DFT results

hybrid DFT (HSE06) predicts that Rb2PbZnF6 (Fm-3m) has a calculated band gap of 5.5 eV.

HSE06+D3(BJ) predicts that Al₂SeS (R3m, #160) has a calculated band gap of 2.1 eV.